DFT results

According to PBEsol, a foreign Sb atom on the (111) crystal face of copper (Cu) (space group Fm-3m, no. 225) (non-reconstructed (557) slab, (100)-type close-packed steps, terraces 12.4 Å across, Sb_ad in a terrace fcc site, line density 1/(7.6 Å) parallel to the step) has a height above the unrelaxed terrace of 1.94 Å and a shortest Sb-Cu distance of 2.51 Å.
According to PBEsol, a foreign Co atom on the (111) crystal face of iridium (Ir) (space group Fm-3m, no. 225) (unreconstructed (332) vicinal face, close-packed B ledges with triangular microfacets, 12.5 Å terraces, Co(ad) in an hcp hollow on the terrace, one per 8.1 Å of ledge) has a height above the unrelaxed terrace of 1.64 Å and a shortest Co-Ir distance of 2.35 Å.